ordered Cd<sub>0.5</sub>Hg<sub>0.25</sub>Zn<sub>0.25</sub>Te (P3m1, trigonal), P3m1 order with 40% unlike pairs by LDA (remark: doubtful: it includes the strain energy of another functional's geometry) -> total energy minus that of the P3m1 configuration in which 20% of pairs are unlike 0.883 meV/atom
CdHgZn2S4 (P3m1), P3m1 order with 10% unlike pairs by r²SCAN -> total energy minus that of the P3m1 configuration in which 20% of pairs are unlike 0.176 meV/atom